Simulation summary

PBEsol run on InMnVCl6 in #149 finished: frequency of the lowest Γ-point optical mode (negative values denote imaginary frequencies) = 46.95 cm⁻¹
r²SCAN run on WRu5Al4 in #123 finished: frequency of the lowest Γ-point optical mode (negative values denote imaginary frequencies) = 73.57 cm⁻¹